Q: What does ωB97M-V//ωB97X-D3(BJ) give for gaseous NiF3 (name: nickel trifluoride)?
A: The doublet-state electronic energy with respect to the quartet state is 0.45 eV.

Task: estimate the harmonic transition-state theory on r²SCAN+rVV10//rev-vdW-DF2 result for the reaction Ti(N(CH3)2)Cl* → TiCl* + N(CH3)2* on Al-terminated Al3Ti(110) (remark: the same calculation in rev-vdW-DF2 missed its lab check on barriers; may include the slab's own magnetism; the program warned about an electronic state).
Answer: 200 °C forward rate constant, log10(k/s⁻¹) 2.5, 300 °C forward rate constant, log10(k/s⁻¹) 4.2 and 400 °C forward rate constant, log10(k/s⁻¹) 5.4

Task: estimate the B2GP-PLYP-D3(BJ)//ωB97X-D3(BJ) result for gaseous BMe2(NSi2H6) (name: (disilylamino)dimethylborane).
Answer: vertical ionization energy 10.05 eV

Task: estimate the r²SCAN on HSE06 geometries result for interstitial C next to interstitial O in 4H-SiC [P63mc] (4H polytype, charge +1, spin 1/2, about Cs symmetry, nucleus: C with 4 Si at 1.79 to 1.91 Å, 2.85 Å from the atom with the most spin, mean of 2 alike) (remark: in a test radical the isotropic part was over 25% off the all-electron value).
Answer: isotropic ¹³C hyperfine coupling constant 26.2 MHz and dipolar ¹³C hyperfine coupling constant T (A∥ = a_iso + 2T) 3.36 MHz

Q: What does B3LYP-D4/C-PCM give for the second intermediate in the aqueous cleavage of the Si-O bond of Si(OH)3-OB(OH)3⁻ (a cluster model of borosilicate glass) by HF with H3O⁺ (3 further explicit waters, etchant at 1 mol/L, its parts already together, associative path; at this point: adduct)?
A: The Si–O_LG distance (LG: leaving group) is 1.616 Å, the silicon–fluorine distance in the new bond is 1.725 Å and the angle of the new bond relative to the bond to the leaving group is 96 degrees.

Task: estimate the r2SCAN result for the Ir_Ru defect in ruthenium metal (Ru) (remark: the same calculation in PBEsol missed its lab check).
Answer: algebraically smallest eigenvalue of P_ij, the elastic dipole tensor (positive if the crystal expands) 1.3 eV, intermediate principal elastic dipole component (sign convention: positive = expansive) 1.3 eV and largest principal value of the elastic dipole tensor (positive for lattice expansion) 1.6 eV

Task: estimate the RPA+rSE@PBEsol//r²SCAN+rVV10 result for SiCl4 adsorbed on α-cristobalite SiO2(101) with 4.9 NH2 per nm² (coverage 0.61 per nm², intact) (remark: not checked against measurements; the surface is metastable, as it has a lower form).
Answer: adsorption energy (negative if bound) -0.51 eV

Task: estimate the r²SCAN on HSE06 geometries result for the Al_Ti defect in anatase titania [I41/amd, no. 141] (charge +1, spin 1, about Cs symmetry, nucleus: O with 3 Ti at 1.92 to 2.00 Å, 2.78 Å from the atom with the most spin, mean of 2 alike) (remark: a lower, rearranged state exists; in a test radical the isotropic part was over 25% off the all-electron value).
Answer: ¹⁷O isotropic hyperfine coupling constant -4.36 MHz and ¹⁷O anisotropic HFCC A_aniso (A∥ = A_iso + 2A_aniso) -3.44 MHz

Q: What does rev-vdW-DF2 give for the F-transfer step from adsorbed BH2F to the W(110) surface, BH2F* → BH2* + F*?
A: The breaking B-F bond distance at the TS is 1.92 Å, the magnitude of the TS imaginary frequency with the slab atoms held fixed is 353 cm^-1, the transition-state net Bader charge of the adsorbate is -1.05 e and the change in forward activation energy on including zero-point energy is -0.04 eV.

Q: What does ωB97X-D3(BJ) give for gaseous BOCl2⁻ (singlet, anion of: dichlorooxoboron)?
A: The zero-point vibrational energy is 0.245 eV.

Q: What does r²SCAN on r²SCAN+rVV10 geometries give for a freestanding (110)-oriented ZrO2 thin film 8 cation layers thick, cut from the ferroelectric orthorhombic Pca2_1 phase (polar axis c, with 3 HF taken up on each face per 37 Å² cell) (remark: not checked against measurements)?
A: The E_surf (mean of both faces, relative to the crystal and free HF at 0 K) is -1.07 J m-2, the energy with respect to the bulk monoclinic (P21/c) phase and isolated HF at 0 K is -260.3 meV per cation, the E_rel of the parent crystal (reference: bulk monoclinic P21/c) is 50.0 meV per cation and the ΔE per adsorbed HF with respect to the clean film (negative when adsorption is favored) is -2.106 eV.

Q: What does HSE06 on r²SCAN geometries give for an O atom (bonded to 1 In, 1 Ga and 1 Zn; 3.68 Å from the defect) at interstitial H (charge +1; as a hydroxyl; nearest metals In at 2.6 Å, In at 2.8 Å, In at 2.9 Å, In at 3.0 Å and Ga at 3.1 Å) in amorphous phase of In-Ga-Zn-O with 2:2:1 cation stoichiometry (remark: such values missed their lab check; a learned potential made the glass)?
A: The ¹⁷O QCC (C_Q) is 4.79 MHz.